HSE06 run on Cu4In3Sn (space group #25), point defect Hg_{In} (site 2 of 3), sublattice concentration 1/12 finished: DOS within ~0.4 eV of E_F = 0.264 states/eV per atom
vdW-DF run on NbW3Se5Te3 (space group #156) finished: DOS within ~0.4 eV of E_F = 0.260 states/eV per atom
RPA@PBEsol run on Mn5Fe (space group #187) (remark: doubtful: it includes the strain energy of another functional's geometry) finished: ΔH_f = 0.15 eV/atom
r²SCAN run on (110) Ba4Mg5Y surface (space group #123), t_film = 8.7 Å finished: ⟨d_NN⟩ = 3.532 Å, z_max − z_min of the slab's atomic positions = 6.429 Å, min. internuclear distance = 3.158 Å
PET-OMat-S (machine-learned potential) run on CaCoNiSi2 (space group #119) finished: lowest optical phonon frequency at Γ (imaginary shown as negative) = 186.5 cm⁻¹
HSE06 run on (11-20) Fe5Ge surface (space group #164), t_film = 6.0 Å (remark: doubtful: it includes the strain energy of another functional's geometry) finished: surface formation energy = 1.71 J/m2
r2SCAN+SOC run on Ti4Ni2P3 (space group #38), vanadium dopant on a titanium site (site 1 of 3), sublattice concentration 1/16 finished: DOS within ~0.4 eV of E_F = 0.556 states/eV per atom
r²SCAN run on Zr6In4AlGa (space group #139) finished: computed bandgap energy = 0.00 eV
LAK run on CrMoRu6 (space group P-6m2) finished: cell volume per atom = 14.1 Å3/atom
PBEsol run on Ni6TiSi4 (space group #187) finished: ΔH_f = -0.67 eV/atom
r²SCAN run on Ba4Mg5La (space group #123), point defect V_{Ba}^{×} (8-fold site), 40-atom host supercell, chemical potentials taken from the elemental phases finished: E_f = 1.29 eV
PBEsol run on (101) CsAlTe2 surface (space group #140), t_film = 13.9 Å finished: surface formation energy = 0.28 J/m2
BLYP run on Cs3H2F (space group #71) finished: cell volume per atom = 32.9 Å3/atom
optPBE-vdW run on Nb3GaC (space group #63), point defect Hf_{Nb} (14-fold site), sublattice concentration 1/18 (remark: doubtful: it includes the strain energy of another functional's geometry) finished: substitution energy = -0.27 eV
BEEF-vdW run on Mo2SnSe6 (space group #8), point defect Mo_{i}^{×}, supercell size: 27 atoms (remark: doubtful: the average over energy may be far from the value at the Fermi level itself, and can even change the other way) finished: DOS within ~0.4 eV of E_F = 0.226 states/eV per atom
HSE06 run on SrMg2As2 (space group P-3m1), (11-20) surface, 17.6 Å film finished: ionisation energy = 4.62 eV